Calculated properties

formula; system; functional; remark; E_ads before reaction (negative = bound) [eV]; energy of the separated products relative to the separated reactants [eV]
CoCl2(10-14) facet; ligand transfer Cl* + Al(CH3)3 → CH3* + AlCl(CH3)2, which hands CH3 to a top Co atom (originally bonded to 5 Cl), 1.49 nm² cell; HSE06-D3(BJ)//r²SCAN+rVV10; not checked against measurements; -1.04; 0.76